Computed values

Cs5RbO6 (Imm2) by PBE+D3(BJ) → mean electron effective mass 0.60 electron masses
BN (P6̄m2), atomically thin sheet, 2 ML by non-SCC DFTB+LJ (tight binding) → mean electron effective mass 0.54 electron masses
Se₅S (C2) by rSCAN → mean electron effective mass 0.17 electron masses
NbAsO5 (Pnma) by PBE → mean electron effective mass 0.87 electron masses
ordered Al₀.₅In₀.₅GaZnO₄ (C2/m) by PBE → mean electron effective mass 0.23 electron masses
ordered Sn₀.₂₅Ge₀.₅Si₀.₂₅O₂ (Imm2) by r2SCAN+D3(BJ) → mean electron effective mass 0.28 electron masses
CsKAgBiI6 (F-43m) by PBEsol → mean electron effective mass 0.20 electron masses
WMoS2Te2 (Cm), sheet, 1 layer by r2SCAN+D3(BJ) → mean electron effective mass 0.47 electron masses
BiSbS₃ (C2/m) by r2SCAN+D3(BJ) → mean electron effective mass 0.20 electron masses
YSc₂Al₃N₆ (Cm) by PBE → mean electron effective mass 0.52 electron masses
Li8SeS3O16 (P1) by r2SCAN+rVV10 → mean electron effective mass 1.46 electron masses
Mg6ZnCdS8 (P-1) by mBJ (remark: doubtful) → mean electron effective mass 0.40 electron masses